Br6Tl2Zr (P4/mnc, #128) was studied in rev-vdW-DF2, where its D_calc equals 5.64 g cm⁻³ and its decomposition energy (negative if stable) equals -54 meV atom⁻¹.
I6Li2Tc (P-31m, #162) was studied in r²SCAN+rVV10, where its net magnetization equals 0.00 Bohr magnetons per atom.